DFT results

compound & symmetry & system & functional & result \\
\hline
BaI2 & P-62m & - & r²SCAN+rVV10 & largest squared coupling factor of the longitudinal thickness mode 4.7 %; highest longitudinal piezoelectric charge constant 22.0 pC/N; largest e33 over all crystal orientations 0.43 C/m2; piezoelectric voltage coefficient g33 along the direction of its maximum 202.4 mV m/N; hydrostatic piezoelectric coefficient dh 0.0 pC/N; largest shear piezoelectric strain constant 43.9 pC/N \\
SrCaHg & Pnma & element: Sr & a learned potential, harmonic, on a structure that the potential relaxed and DFT didn't & frequency of the softest zone-centre optic mode with a machine-learning interatomic potential (negative when imaginary) 35 cm^-1; ω_max(Γ) (MLIP, no LO-TO splitting) 172 cm^-1; lowest phonon frequency at cell-doubling wavevectors from a machine-learning potential (negative if imaginary) 21 cm^-1; imaginary soft-mode frequency from an ML potential (most negative value, 0 if none) 0 cm^-1; phonon ω_max (MLIP) 173 cm^-1; average vibrational frequency calculated with a machine-learned force field 90 cm^-1 \\